m-HfO2, C_O, charge +3, spin 1/2, on the O site with 3 Hf at a mean 2.08 Å, about C1 symmetry, nucleus: O with 4 Hf at 2.07 to 2.30 Å, 4.16 Å from the atom with the most spin by HSE06 → ¹⁷O A_iso -6.13 MHz, electron–nuclear dipolar coupling constant T for ¹⁷O (A∥ = A_iso + 2T) -2.07 MHz, e²qQ/h for ¹⁷O 0.80 MHz, EFG asymmetry (V_xx − V_yy)/V_zz 0.57, local spin population from Voronoi analysis 0.013 electrons, l = 0 projected spin population in the atom's PAW sphere 0.001 electrons
low quartz (SiO2), F_O-F_i, charge -1, spin 1/2, about C1 symmetry, nucleus: O with 2 Si at 1.59 to 1.69 Å, 3.95 Å from the atom with the most spin by r2SCAN on HSE06 geometries (remark: this charge is never the stable one; in a test radical the isotropic part was over 25% off the all-electron value) → ¹⁷O A_iso -5.72 MHz, electron–nuclear dipolar coupling constant T for ¹⁷O (A∥ = A_iso + 2T) -1.28 MHz